First-principles data

Calculations on the 12 O atoms (those within 4 Å of the defect) at an O vacancy (charge 0; the missing O was bonded to 2 Ga and 1 Zn; nearest metals In at 2.1 Å, Zn at 2.1 Å, Ga at 2.2 Å, Ga at 2.9 Å and In at 3.2 Å) in amorphous InGaZnO4 (a-InGaZnO4) with r2SCAN (remark: not checked against measurements; a learned potential made the glass) yield an average defect-induced change in the initial-state O 1s binding energy of the same atoms of 0.15 eV.